{"compound": "α-cristobalite SiO2(101) with 4.9 single silanols per nm²", "system": "reaction O-SiCl3* + OH → O-SiCl2(OH)* + Cl (ligand's substitution by a radical; following O-H* + SiCl4 → O-SiCl3* + HCl; the grafted Si is bonded to one O of the surface), 1.63 nm² cell", "method": "r2SCAN+rVV10", "energy of the slab's highest occupied state with respect to vacuum after reaction and desorption of any gaseous byproduct [eV]": -8.18, "lowest unoccupied energy level of the product slab with respect to vacuum, without any gaseous by-product [eV]": -1.62, "reaction-induced change in the cell's outward surface dipole, with any gaseous byproduct removed, relative to the surface before the step [e Å]": 0.01}
{"compound": "Si(111) surface with each topmost Si atom capped by a single OH", "system": "etch step (*Si)3Si(OH) + HF(g) + H2O(g) → (*Si)2SiF(OH) + *SiH + H2O(g) (HF breaking the Si-Si back bond, with H2O as the proton's relay), cell area 1.15 nm²", "method": "r2SCAN+rVV10", "remark": "its k-points omit Γ, so the gap may be too wide", "highest occupied level of the slab relative to the vacuum level before reaction [eV]": -4.56, "position of the slab's lowest empty level prior to reaction, with the vacuum level set to zero [eV]": -3.26, "E_HOMO − E_vac of the slab (after the step, any gaseous product desorbed) [eV]": -4.89, "vacuum-aligned lowest unoccupied level of the product slab, free of gaseous products [eV]": -3.58}
{"compound": "Si0.5Ge0.5(100)-(2×1), with one F on each dimer atom", "system": "etch step (*GeF)(*Si)2SiF + H(g) → (*Si)2SiHF + *GeF• (H• breaking the Si-Ge dimer bond, from the Si side), at a site with one Si that starts bonded to F at 1.60, Si at 2.35, Si at 2.36 and Ge at 2.47 Å, whose 2.47 Å bond breaks, 1.22 nm² cell", "method": "r2SCAN+rVV10", "remark": "its k-points omit Γ, so the gap may be too wide; one random arrangement of the alloy", "highest occupied level of the slab relative to the vacuum level before reaction [eV]": -7.05, "position of the slab's lowest empty level prior to reaction, with the vacuum level set to zero [eV]": -5.64}
{"compound": "β-Si3N4(0001) with 6.0 NH2 and 6.0 NH per nm²", "system": "reaction N-SiH3* + N2H4 → N-SiH2(NHNH2)* + H2 (co-reactant's ligand exchange; following N-H* + SiH3(NiPr2) → N-SiH3* + HNiPr2; the grafted Si is bonded to one NH of the surface), 1.50 nm² cell", "method": "r2SCAN+rVV10", "highest occupied level of the slab relative to the vacuum level before the reaction [eV]": -4.54, "slab ε_LUMO referenced to the vacuum level (before reaction) [eV]": -0.64, "energy of the slab's highest occupied state with respect to vacuum after reaction and desorption of any gaseous byproduct [eV]": -4.59, "lowest unoccupied energy level of the product slab with respect to vacuum, without any gaseous by-product [eV]": -0.66}
{"compound": "Ge(111) with a monolayer of F (one on each outermost Ge atom)", "system": "etch step (*Ge)GeF3 + H2O(g) → *GeH + GeF3(OH)(g) (H2O breaking the last Ge-Ge back bond; once the site has reacted with 2 F2), cell area 1.25 nm²", "method": "r2SCAN+rVV10", "remark": "an adsorbed atom starts beneath the surface; its k-points omit Γ, so the gap may be too wide; may include the relief of strain in an etched pit; other bonds change too", "E_HOMO − E_vac of the slab (after the step, any gaseous product desorbed) [eV]": -7.42, "vacuum-aligned lowest unoccupied level of the product slab, free of gaseous products [eV]": -5.92}